{"formula": "CdPt3O6", "sg": "Cmmm", "case": "(021) surface", "xc": "r2SCAN", "adsorption energy of whole H2O in the try's functional [eV]": -1.16}